Formula; Space group; System; Functional; Frequency ω at which the normalized cumulative κ_L reaches 50% [cm^-1]; Frequency ω at which the normalized cumulative κ_L reaches 90% [cm^-1]
tetragonal Cu2GaAlSe4; I-4, No. 82; evaluated at temperature T = 600 K; DFT-r2SCAN; 29; 61
monoclinic MgZn2(AsO4)2; P2_1/c, No. 14; evaluated at temperature T = 600 K; DFT-r2SCAN; 50; 268
orthorhombic Li4GeO4; Cmcm, No. 63; evaluated at temperature T = 600 K; DFT-r2SCAN; 86; 249
orthorhombic Rb2Co3S4; Ibam, No. 72; evaluated at temperature T = 300 K; DFT-r2SCAN; 48; 125
trigonal Gd2GeCl2; P-3m1, No. 164; evaluated at temperature T = 300 K; r²SCAN+rVV10; 55; 109
triclinic HfZr3O8; P-1, No. 2; evaluated at temperature T = 600 K; DFT-r2SCAN; 79; 386
monoclinic MnPtPaO6; C2/c, No. 15; evaluated at temperature T = 600 K; DFT-r2SCAN; 62; 275
orthorhombic Y3O4Br; Cmcm, No. 63; evaluated at temperature T = 300 K; DFT-r2SCAN; 89; 255
monoclinic Ga2VMoO6; C2/c, No. 15; evaluated at temperature T = 300 K; r²SCAN+U; 60; 182
monoclinic LaTaN3; Cm, No. 8; evaluated at temperature T = 300 K; DFT-r2SCAN; 61; 204
orthorhombic La3CoO6; Cmc2_1, No. 36; evaluated at temperature T = 300 K; r²SCAN+U; 44; 138
cubic Ba2GaNbO6; Fm-3m, No. 225; evaluated at temperature T = 600 K; DFT-r2SCAN; 82; 305
rhombohedral Mg2ZnTeO6; R3, No. 146; evaluated at temperature T = 600 K; DFT-r2SCAN; 64; 153
monoclinic MnBO3; C2/c, No. 15; evaluated at temperature T = 300 K; r²SCAN+U; 135; 271
monoclinic Ag3SnP7; P2_1/m, No. 11; evaluated at temperature T = 300 K; DFT-r2SCAN; 34; 88
orthorhombic SnGeS2; Pmc2_1, No. 26; evaluated at temperature T = 600 K; r²SCAN+rVV10; 47; 120
2H-LaBr2; -; evaluated at temperature T = 300 K; r²SCAN+rVV10; 41; 87
cubic CaCu3Ti4O12; Im-3, No. 204; evaluated at temperature T = 600 K; DFT-r2SCAN; 107; 312
trigonal CaTiTeO6; P-31c, No. 163; evaluated at temperature T = 300 K; DFT-r2SCAN; 70; 172
orthorhombic ZnFeGaO4; Imma, No. 74; evaluated at temperature T = 600 K; r²SCAN+U; 67; 183
alpha-Mg2C3; -; evaluated at temperature T = 600 K; DFT-r2SCAN; 116; 279
CaBiO2Cl; P21/m; at 600 K; DFT-r2SCAN; 44; 340
HoVO3; Pnma; at 600 K; r²SCAN+U; 64; 301
Al3Te3I; Pnma; at 600 K; r²SCAN+rVV10; 46; 93
tetragonal La2CuN2F2; I4/mmm, No. 139; evaluated at temperature T = 300 K; DFT-r2SCAN; 72; 232
melilite-type Ba2ZnGe2O7; -; evaluated at temperature T = 300 K; DFT-r2SCAN; 38; 190
NaLuSiO4; Pnma; at 300 K; DFT-r2SCAN; 58; 143
tetragonal Sr2CaBiN; P4/mmm, No. 123; evaluated at temperature T = 600 K; r²SCAN+rVV10; 75; 307
BaLu2O4; Cmcm; at 600 K; DFT-r2SCAN; 68; 156
tetragonal CuGa5Te8; P-42m, No. 111; evaluated at temperature T = 300 K; r²SCAN+rVV10; 33; 67
rhombohedral BaGe7P12; R-3, No. 148; evaluated at temperature T = 600 K; DFT-r2SCAN; 54; 136
rhombohedral ZnMnSn2O6; R3, No. 146; evaluated at temperature T = 300 K; r²SCAN+U; 59; 155